DFT-r2SCAN run on NbAl3 [I4/mmm], Cl trapped at a vacancy of Nb (remark: not checked against measurements) finished: log10 of the vacancy-to-host-atom ratio at which half of the chlorine is trapped at 100 °C = -64.1, log10 of the vacancy-to-host-atom ratio at which half of the chlorine is trapped at 400 °C = -35.5, log10 of the vacancy-to-host-atom ratio at which half of the chlorine is trapped at 800 °C = -22.3
PBEsol on rescaled r2SCAN geometries run on Ta2AlC [P63/mmc], Cl trapped at a vacancy of Ta (remark: not checked against measurements) finished: log10 of the vacancy-to-host-atom ratio at which half of the chlorine is trapped at 100 °C = -22.2, log10 of the vacancy-to-host-atom ratio at which half of the chlorine is trapped at 400 °C = -12.7, log10 of the vacancy-to-host-atom ratio at which half of the chlorine is trapped at 800 °C = -8.3